DFT results

HSE06 hybrid DFT gives W2TiSi2C5 (space group R3m, rhombohedral) (uniaxial strain ∥ [0001]: +1%) a mean density of states in a window of roughly ±0.2 eV centred on EF of 0.260 states/eV per atom, a strain-induced change in total energy of 1.280 meV atom⁻¹ and a stress along the uniaxial loading direction (positive for tension) of 3.703 GPa. optPBE-vdW predicts that Sr2TiGaN (space group P4/mmm, tetragonal) has a mean density of states in a window of roughly ±0.2 eV centred on EF of 0.569 states/eV per atom, a spin polarisation in the vicinity of the Fermi level of 46.34 % and a maximum local spin moment of 0.820 Bohr magnetons.